r²SCAN gives Ge5Se7 (C2/m) (+2% uniaxial strain along [100]) an energy difference ΔE with respect to the unstrained lattice of 1.101 meV/atom and a uniaxial stress (tension positive) of 0.758 GPa.
PET-MAD-S 1.6 (machine-learned potential) gives Ta4Mo3Ir (No. 47) (+2.4% biaxial strain in the (001) plane) an energy difference ΔE with respect to the unstrained lattice of 18.36 meV/atom and a mean in-plane stress σ_∥ (positive = tensile) of 7.065 GPa.
PBEsol gives KCN5O2 (Cc) (-1% biaxial strain in the (001) plane) an energy difference ΔE with respect to the unstrained lattice of 0.388 meV/atom and a mean in-plane stress σ_∥ (positive = tensile) of -0.221 GPa.
r²SCAN+D3(BJ)-ATM predicts that C8H8O2Te2 (No. 2) (-0.5% biaxial strain in the (001) plane) has an energy difference ΔE with respect to the unstrained lattice of 0.057 meV/atom and a mean in-plane stress σ_∥ (positive = tensile) of -0.128 GPa.
PET-OMat-S (machine-learned potential) gives Co4Cu5Ni (No. 10) (+1.6% uniaxial strain along [100]) an energy difference ΔE with respect to the unstrained lattice of 1.546 meV/atom and a uniaxial stress (tension positive) of 2.771 GPa.
r²SCAN gives Cu3CS4 (No. 121) (+1% uniaxial strain along [001]) an energy difference ΔE with respect to the unstrained lattice of 0.400 meV/atom and a uniaxial stress (tension positive) of 0.766 GPa.
r²SCAN predicts that Ti4AlN3 (No. 194) (+2% biaxial strain in the (10-10) plane) has an energy difference ΔE with respect to the unstrained lattice of 12.19 meV/atom and a mean in-plane stress σ_∥ (positive = tensile) of 8.396 GPa.
WC predicts that Cd3In (Pm-3m) (+0.8% biaxial strain in the (001) plane) (remark: doubtful) has an energy difference ΔE with respect to the unstrained lattice of 0.814 meV/atom.
r²SCAN gives Fe3AlInSi3 (No. 2) (-2% biaxial strain in the (001) plane) (remark: doubtful: two programs disagree under PBEsol) an energy difference ΔE with respect to the unstrained lattice of 12.04 meV/atom.
PET-OMat-S+D3(BJ) (machine-learned potential) gives C4H9NO4Se (No. 7) (+1.6% biaxial strain in the (001) plane, other dimensions held) an energy difference ΔE with respect to the unstrained lattice of 0.506 meV/atom and a mean in-plane stress σ_∥ (positive = tensile) of 0.530 GPa.
MACE-MPA-0 (machine-learned potential) gives Ba4ZrTaRu2O12 (No. 166) (+1% biaxial strain in the (0001) plane) an energy difference ΔE with respect to the unstrained lattice of 1.828 meV/atom and a mean in-plane stress σ_∥ (positive = tensile) of 1.955 GPa.
PET-OMAD-S+D3(BJ) (machine-learned potential) gives TiZr2S5Se (Cm) (-0.75% biaxial strain in the (001) plane) an energy difference ΔE with respect to the unstrained lattice of 0.648 meV/atom and a mean in-plane stress σ_∥ (positive = tensile) of -0.727 GPa.
PET-MAD-S 1.6 (machine-learned potential) predicts that ScNi2Pt2Au (No. 44) (+0.8% biaxial strain in the (001) plane) has an energy difference ΔE with respect to the unstrained lattice of 1.438 meV/atom and a mean in-plane stress σ_∥ (positive = tensile) of 1.821 GPa.
MEAM (force field) predicts that Ti (No. 166) (+1.6% uniaxial strain along [1-100]) has an energy difference ΔE with respect to the unstrained lattice of 1.714 meV/atom and a uniaxial stress (tension positive) of 1.945 GPa.
SevenNet-0 (machine-learned potential) predicts that Nb2Co (No. 164) (-2% biaxial strain in the (0001) plane) has an energy difference ΔE with respect to the unstrained lattice of 7.266 meV/atom and a mean in-plane stress σ_∥ (positive = tensile) of -3.713 GPa.
PET-OMat-S (machine-learned potential) gives MgPb3Se2Te2 (No. 160) (-3% biaxial strain in the (10-10) plane) an energy difference ΔE with respect to the unstrained lattice of 11.01 meV/atom and a mean in-plane stress σ_∥ (positive = tensile) of -1.376 GPa.